First-principles data

Compound	Space group	Case	Method	Remark	Result
monoclinic InGaO$_3$	Cm	-	DFT-PBEsol	-	minimum first-shell distance around Ga 1.872 Å; distance from gallium to the furthest atom in its first coordination sphere 2.092 Å
monoclinic Ga$_6$AsSb$_5$	Cm	-	DFT (r2SCAN)	-	minimum first-shell distance around Ga 2.489 Å; distance from gallium to the furthest atom in its first coordination sphere 2.677 Å
monoclinic GaAlP$_2$	Cm	-	DFT-PBEsol	-	minimum first-shell distance around Ga 2.357 Å; distance from gallium to the furthest atom in its first coordination sphere 2.361 Å
monoclinic Au$_2$InGaO$_4$	C2/m	-	DFT (r2SCAN)	-	minimum first-shell distance around Ga 1.986 Å; distance from gallium to the furthest atom in its first coordination sphere 2.039 Å
monoclinic GaB$_5$N$_4$P$_2$	Cm	-	PBE+D3(BJ)	-	minimum first-shell distance around Ga 1.816 Å; distance from gallium to the furthest atom in its first coordination sphere 1.886 Å
Sc2GaN3	C2/m	-	DFT-PBE	-	minimum first-shell distance around Ga 2.143 Å; distance from gallium to the furthest atom in its first coordination sphere 2.281 Å
monoclinic Sc$_2$AlGaO$_6$	Cm	-	DFT-PBE	-	minimum first-shell distance around Ga 1.866 Å; distance from gallium to the furthest atom in its first coordination sphere 1.945 Å
monoclinic Fe$_2$GaN	P2$_1$	-	DFT-PBEsol	-	minimum first-shell distance around Ga 2.198 Å; distance from gallium to the furthest atom in its first coordination sphere 2.198 Å
monoclinic InGa$_2$N$_3$	Cm	-	DFT-PBE	-	minimum first-shell distance around Ga 1.941 Å; distance from gallium to the furthest atom in its first coordination sphere 2.057 Å
HgZnGaSb2	P2/m	-	DFT-PBE	-	minimum first-shell distance around Ga 3.070 Å; distance from gallium to the furthest atom in its first coordination sphere 3.171 Å
monoclinic Zn$_2$GaAl$_3$O$_8$	Cm	-	DFT-PBEsol	-	minimum first-shell distance around Ga 1.814 Å; distance from gallium to the furthest atom in its first coordination sphere 2.042 Å
Sc2InGaAl2N6	C2	-	DFT-PBEsol	-	minimum first-shell distance around Ga 2.076 Å; distance from gallium to the furthest atom in its first coordination sphere 2.314 Å
Al3GaO6	Cm	-	DFT-PBEsol	-	minimum first-shell distance around Ga 1.931 Å; distance from gallium to the furthest atom in its first coordination sphere 2.058 Å
monoclinic InGaSTe	Pm	-	DFT-PBE	-	minimum first-shell distance around Ga 2.386 Å; distance from gallium to the furthest atom in its first coordination sphere 2.693 Å
monoclinic Ga$_4$Al$_2$P$_3$As$_3$	Cm	-	DFT-PBE	-	minimum first-shell distance around Ga 2.392 Å; distance from gallium to the furthest atom in its first coordination sphere 2.491 Å
In6Ga2Te3Se5	Pm	-	r²SCAN+D3(BJ)	-	minimum first-shell distance around Ga 2.502 Å; distance from gallium to the furthest atom in its first coordination sphere 2.659 Å
monoclinic LiCo$_2$GaO$_4$	C2/m	-	DFT-PBEsol	-	minimum first-shell distance around Ga 2.110 Å; distance from gallium to the furthest atom in its first coordination sphere 2.110 Å
monoclinic Ga$_3$Al$_3$N$_5$As	Cm	-	DFT-PBE	-	minimum first-shell distance around Ga 1.965 Å; distance from gallium to the furthest atom in its first coordination sphere 2.055 Å
monoclinic GaAl$_2$BAs$_4$	Cm	-	DFT-PBE	-	minimum first-shell distance around Ga 2.408 Å; distance from gallium to the furthest atom in its first coordination sphere 2.540 Å
In3GaS4	-	sheet	DFT-PBEsol	doubtful	minimum first-shell distance around Ga 2.352 Å
monoclinic Ga$_5$AlN$_4$P$_2$	Cm	-	DFT-PBE	-	minimum first-shell distance around Ga 1.953 Å; distance from gallium to the furthest atom in its first coordination sphere 2.323 Å
monoclinic In$_2$GaAlO$_6$	Cm	-	DFT-PBE	-	minimum first-shell distance around Ga 1.946 Å; distance from gallium to the furthest atom in its first coordination sphere 2.190 Å
monoclinic AlIn$_2$Ga$_3$N$_6$	Cm	-	DFT-PBE	-	minimum first-shell distance around Ga 1.930 Å; distance from gallium to the furthest atom in its first coordination sphere 2.037 Å
orthorhombic Nb$_5$Ga$_{13}$	Cmmm	-	DFT-PBE	doubtful	minimum first-shell distance around Ga 2.627 Å